Simulation summary

Calculations on ordered AlP0.8As0.2 [Imm2] with PET-OMat-S+D3(BJ) (machine-learned potential) (remark: without LO-TO splitting) yield a highest zone-center phonon frequency of 454 cm⁻¹.